1. triclinic BaI₄(010) [P1̄], film 15.7 angstroms in thickness: r2SCAN surface energy γ 0.18 J m⁻²